Task: estimate the r²SCAN result for wurtzite GaN with Yb on 25% of the cation sites (stress-free, one quasi-random Ga36Yb12N48 cell) (remark: not checked against measurements).
Answer: k_t² 7.5 %

Task: estimate the r²SCAN result for wurtzite-structure Al0.75Sc0.25N with 6.25% cation-site occupancy by hafnium and 2.08% charge-compensating metal-site vacancies ((0001)-oriented film at 0% biaxial strain, single Al32Sc12Hf3N48 special quasirandom structure) (remark: the same calculation in r2SCAN+rVV10 missed its lab check).
Answer: k_t² 19.7 %